Calculated properties

We ran PBEsol, harmonic on Li1 Rh2 Sb1 (space group No. 225) (element: Sb) and found that its one-dimensional root mean square displacement of antimony atoms at 298 K (PBEsol) is 0.065 Å.
We ran PBEsol, harmonic on Sb1 Si1 Ta1 (space group No. 129) (element: Sb) and found that its one-dimensional root mean square displacement of antimony atoms at 298 K (PBEsol) is 0.061 Å.
We ran PBEsol, harmonic on Sb2 Ti1 (space group No. 140) (element: Sb) and found that its one-dimensional root mean square displacement of antimony atoms at 298 K (PBEsol) is 0.077 Å.
When half-Heusler TiIrSb (element: Sb) is calculated with PBEsol, harmonic, the one-dimensional root mean square displacement of antimony atoms at 298 K (PBEsol) is 0.064 Å.